Ca₆Pd₂Bi (space group Immm, orthorhombic), V_Ca migration, path: the easiest that leads in all three directions / r2SCAN on a learned potential's paths / energy barrier for 3D migration 0.68 eV
monoclinic SrBiO₃, V_Sr migration, ion charge: 2, path: the easiest that leads in all three directions / r2SCAN on a learned potential's paths / energy barrier for 3D migration 2.23 eV
MgAl₂ (space group I4₁/amd, tetragonal), V_Al migration, path: the easiest that leads in all three directions / r2SCAN on a learned potential's paths / energy barrier for 3D migration 1.10 eV
tetragonal Fe₂B (space group I4/mcm, tetragonal), V_Fe migration, path: the easiest that leads in all three directions / r2SCAN on a learned potential's paths / energy barrier for 3D migration 1.85 eV
2H-YCuO₂ (space group P6₃/mmc, hexagonal), V_Cu migration, ion charge: 1, path: the easiest that leads in all three directions / r2SCAN on a learned potential's paths / energy barrier for 3D migration 5.97 eV
MgMn3Rh4 (space group Pmmm), Rh migration by the vacancy mechanism, path: the easiest that leads in all three directions / r2SCAN on a learned potential's paths / energy barrier for 3D migration 2.69 eV
Ti₆C₅O (space group C2/m, monoclinic), interstitial O (Oᵢ) diffusion, path: the easiest that leads in all three directions / r2SCAN on a learned potential's paths / energy barrier for 3D migration 0.66 eV
hematite (Fe₂O₃), V_Fe migration, ion charge: 3, path: the easiest that leads in all three directions / r2SCAN+U on a learned potential's paths / energy barrier for 3D migration 1.54 eV
CaFe2O4-type BaLa₂O₄, interstitial O (Oᵢ) diffusion, ion charge: -2, path: the easiest that leads in all three directions / r2SCAN on a learned potential's paths / energy barrier for 3D migration 1.19 eV
Ba12RhPd5 (space group C2/m), Ba migration by the vacancy mechanism, path: the easiest that leads in all three directions / r2SCAN+rVV10 on a learned potential's paths / energy barrier for 3D migration 0.85 eV
Zr₃CoC (space group Cmcm, orthorhombic), V_C migration, path: the easiest that leads in all three directions / r2SCAN on a learned potential's paths / energy barrier for 3D migration 3.57 eV
LaMg₂Ni₉ (space group R-3m, rhombohedral), interstitial Ni (Niᵢ) diffusion, path: the easiest that leads in all three directions / r2SCAN on a learned potential's paths / energy barrier for 3D migration 1.32 eV
In5Te6 (space group C2/m), Te migration by the interstitial mechanism, path: the easiest that leads in all three directions / r2SCAN+rVV10 on a learned potential's paths / energy barrier for 3D migration 1.27 eV
Sr₂CoSbO₆ (space group C2/m, monoclinic), V_O migration, ion charge: -2, path: the easiest that leads in all three directions / r2SCAN+U on a learned potential's paths / energy barrier for 3D migration 0.81 eV
CaAl2O4 (space group P21/m), O migration by the vacancy mechanism, charge: -2, path: the easiest that leads in all three directions / r2SCAN on a learned potential's paths / energy barrier for 3D migration 4.15 eV
Sr₅Sn₂As₆ (space group Pbam, orthorhombic), V_Sr migration, ion charge: 2, path: the easiest that leads in all three directions / r2SCAN+rVV10 on a learned potential's paths / energy barrier for 3D migration 1.45 eV